Computed values

formula & space group & method & plasma frequency [eV] & root mean square (RMS) electron velocity on the Fermi surface [×10⁵ m/s] & ρ$_{0λ}$ product [×10⁻¹⁶ Ω m²] & minimum plasma frequency [eV] & maximum plasma energy ħω_p [eV] & product of resistivity and electron mean free path along the most favourable axis [×10⁻¹⁶ Ω m²] \\
\hline
Ru$_2$Rh & #12 & DFT-r2SCAN & 6.99 & 5.23 & 5.69 & 6.00 & 7.77 & 4.76 \\